## PbSe₂Zn (P4̄m2)
GGA-PBEsol results
cell volume per atom: 29.6 Å^3/atom

## GaInN₂ (P4̄m2)
GGA-PBEsol results
cell volume per atom: 13.3 Å^3/atom

## AlAu₂Cu (I4̄m2)
AM05 results
cell volume per atom: 14.9 Å^3/atom

## AlN₄ScY₂ (Cmmm)
LDA results
cell volume per atom: 12.1 Å^3/atom